r2SCAN with HSE06 band edges run on rhombohedral BaTiO3, Ta(i) center (remark: a lower state may be missing; the guest may have taken a host atom's site; a further charge may be stable) finished: highest stable defect charge state = 5 e
r2SCAN with HSE06 band edges run on ordered In0.25Al0.75P in P-43m, Pd(Al) center, alloy with ordered site occupancies (remark: a charge may not be stable) finished: highest stable defect charge state = 2 e
DFT-HSE06 run on ordered ZnSe0.25S0.75 in P-43m, H(i) center, alloy with ordered site occupancies (remark: a lower state may be missing) finished: highest stable defect charge state = 1 e, lowest stable charge state q = -1 e
r2SCAN with HSE06 band edges run on ordered Mg0.5Zn0.5O in Pmc2_1, Cd(Mg) center, alloy with ordered site occupancies finished: highest stable defect charge state = 1 e, lowest stable charge state q = 0.00 e
r2SCAN+rVV10 with HSE06 band edges run on orthorhombic Sb2Se3 in Pnma, interstitial O (remark: a lower state may be missing) finished: highest stable defect charge state = 2 e, lowest stable charge state q = -2 e
r2SCAN+rVV10 with HSE06 band edges run on orthorhombic Sb2S3, I(S) center, Wyckoff position 4c, coordinated by 3 Sb at an average distance of 2.63 Å (remark: this method missed its lab check) finished: highest stable defect charge state = 1 e, lowest stable charge state q = -1 e
DFT-HSE06 run on GaSb, Bi(Ga) center (remark: a charge may not be stable) finished: highest stable defect charge state = 2 e
DD-RSH-CAM run on MgZnSe2 in P-4m2, interstitial Mo, an ordered alloy (remark: a lower state may be missing; this method missed its lab check) finished: highest stable defect charge state = 3 e, lowest stable charge state q = -1 e
DFT-HSE06 run on ordered Mg0.25Zn0.75Se in P-43m, Gd(Mg) center, alloy with ordered site occupancies (remark: this method missed its lab check) finished: highest stable defect charge state = 1 e, lowest stable charge state q = 0.00 e
DFT-HSE06 run on Ga7AlAs8 in F-43m, Ba on Al's site, an ordered alloy (remark: not checked against measurements) finished: highest stable defect charge state = 1 e, lowest stable charge state q = -1 e
DD-RSH-CAM run on CdTe, Cu(i) center (remark: a lower state may be missing; this method missed its lab check) finished: highest stable defect charge state = 1 e, lowest stable charge state q = 0.00 e
DFT-HSE06 run on zinc-blende ZnS in F-43m, In on Zn's site (remark: a lower state may be missing; a further charge may be stable; this method missed its lab check) finished: highest stable defect charge state = 1 e, lowest stable charge state q = -1 e
DFT-HSE06 run on monoclinic HfO2 in P2_1/c, P(O) center, 4e Wyckoff site with mixed coordination by hafnium (3) and oxygen (1), ⟨d⟩ = 2.19 Å over all neighbours (remark: not checked against measurements) finished: highest stable defect charge state = 7 e
r2SCAN+rVV10 with HSE06 band edges run on BiSbTe3 in P2/m, Mn(i) center, alloy with ordered site occupancies (remark: a lower state may be missing; a further charge may be stable; this method missed its lab check) finished: highest stable defect charge state = 2 e, lowest stable charge state q = 1 e
DFT-HSE06 run on MgZn7Se8 in F-43m, Ir on Zn's site, an ordered alloy, on the 4b site with 4 Se neighbours at a mean 2.47 Å (remark: a charge may not be stable) finished: highest stable defect charge state = 2 e
r2SCAN with HSE06 band edges run on ordered Ga0.75Al0.25P in P-43m, Ni(Ga) center, alloy with ordered site occupancies (remark: this method missed its lab check) finished: highest stable defect charge state = 0.00 e, lowest stable charge state q = -2 e
r2SCAN with HSE06 band edges run on Si2CN4 in Aea2, Zr(Si) center (remark: a further charge may be stable) finished: highest stable defect charge state = 0.00 e
DD-RSH-CAM run on tetragonal PbTiO3, Au(Ti) center (remark: a charge may not be stable) finished: highest stable defect charge state = 1 e
DFT-HSE06 run on B4C in Cm, Mn(i) center (remark: a lower state may be missing; this method missed its lab check) finished: highest stable defect charge state = 2 e, lowest stable charge state q = -2 e
DD-RSH-CAM run on Al7BN8 in Cm, Ag on Al's site, an ordered alloy, on the 4b site with 4 N neighbours at a mean 1.90 Å finished: highest stable defect charge state = 3 e
DFT-HSE06 run on rhombohedral Bi2Te3 in R-3m, Sr on Bi's site (remark: this method missed its lab check) finished: highest stable defect charge state = 0.00 e, lowest stable charge state q = -1 e
r2SCAN with HSE06 band edges run on ordered Hf0.5Zr0.5O2 in Cmmm, Co(i) center (remark: a lower state may be missing; a further charge may be stable) finished: highest stable defect charge state = 4 e, lowest stable charge state q = -1 e
DD-RSH-CAM run on ferroelectric LiNbO3 in R3c, Br on O's site (remark: a further charge may be stable; a lower state may be missing; this method missed its lab check) finished: highest stable defect charge state = 7 e, lowest stable charge state q = -1 e
r2SCAN with HSE06 band edges run on zinc-blende BP in F-43m, Nb on B's site finished: highest stable defect charge state = 2 e, lowest stable charge state q = 0.00 e